First-principles data

1. ordered WS$_{0.75}$Se$_{1.25}$ (space group Cm), +3% [010] uniaxial strain: PBE+D3(BJ) distance from selenium to the furthest atom in its first coordination sphere 2.548 Å, mean lateral strain ε$_{lat}$ -0.530 %
2. GeSc$_2$SeTe$_3$ (space group Imm2), -1.5% [001] uniaxial strain: PBEsol distance from selenium to the furthest atom in its first coordination sphere 2.866 Å, mean lateral strain ε$_{lat}$ 0.118 %
3. ordered Zn$_{0.5}$Cd$_{0.5}$Se$_{0.5}$Te$_{0.5}$ (space group Pmm2), -2% [010] uniaxial strain: PBEsol distance from selenium to the furthest atom in its first coordination sphere 2.631 Å, mean lateral strain ε$_{lat}$ 0.633 %
4. NbW$_3$Se$_8$ (space group Imm2), (010)-plane biaxial strain: +2%: PBE+D3(BJ) distance from selenium to the furthest atom in its first coordination sphere 2.600 Å, lattice strain perpendicular to the (010) planes -0.710 %
5. orthorhombic tin selenide (space group Pnma), +0.75% [010] uniaxial strain: rev-vdW-DF2 distance from selenium to the furthest atom in its first coordination sphere 2.836 Å, mean lateral strain ε$_{lat}$ -0.282 %
6. ordered ZnS$_{0.2}$Se$_{0.6}$Te$_{0.2}$ (space group Imm2), (001)-plane biaxial strain: -1.5%: PBEsol distance from selenium to the furthest atom in its first coordination sphere 2.438 Å, lattice strain perpendicular to the (001) planes 1.771 %
7. W3MoSe8 (space group Imm2), -2.25% biaxial strain in the (010) plane: PBE+D3(BJ) distance from selenium to the furthest atom in its first coordination sphere 2.524 Å, lattice strain perpendicular to the (010) planes 0.910 %
8. Pd$_7$Se$_2$ (space group P2$_1$/c), (010)-plane biaxial strain: -2.4%: PBEsol distance from selenium to the furthest atom in its first coordination sphere 2.750 Å, lattice strain perpendicular to the (010) planes 3.360 %